amorphous SiO2 with 4.1 OH per nm², reaction C5H13O3Si* + H* → C5H14O3Si at a full inhibitor layer of trimethoxy(propyl)silane (bound by Si(nPr)(OMe)3 + H* → SiC5H13O2* + CH4O; 2.8 per nm²), 1.45 nm² cell by transition-state theory on r2SCAN+rVV10 (remark: this method missed its lab check on layers' densities and losses; a higher saddle may lie on the way; one patch of a glass that a learned potential made; the slab has a lower form; with estimated vibrations) -> common logarithm of the preexponential factor (in s⁻¹) of the forward rate constant at 250 °C 12.6, log10 of the forward reaction rate constant in s⁻¹, T = 250 °C -22.2
bare Cu(111), reaction C2H5S* → C2H5* + S* at a full inhibitor layer of ethanethiol (bound by EtSH → C2H5S* + ½ H2; 6.1 per nm²), 1.48 nm² cell by transition-state theory on r2SCAN+rVV10 (remark: this method missed its lab check on layers' densities and losses; a higher saddle may lie on the way; a surface atom is also pulled from its site) -> common logarithm of the preexponential factor (in s⁻¹) of the forward rate constant at 250 °C 13.3, log10 of the forward reaction rate constant in s⁻¹, T = 250 °C 0.9
amorphous Al2O3 with 7.2 OH per nm², reaction C5H15N2Si* + H* → CH4 + C4H12N2Si* at a full inhibitor layer of tris(dimethylamino)(methyl)silane (bound by SiMe(NMe2)3 + H* → SiC5H15N2* + C2H7N; 1.8 per nm²), 1.11 nm² cell by transition-state theory on r2SCAN+rVV10 (remark: this method missed its lab check on layers' densities and losses; one patch of a glass that a learned potential made; the slab has a lower form; with estimated vibrations) -> common logarithm of the preexponential factor (in s⁻¹) of the forward rate constant at 250 °C 14.0, log10 of the forward reaction rate constant in s⁻¹, T = 250 °C -1.1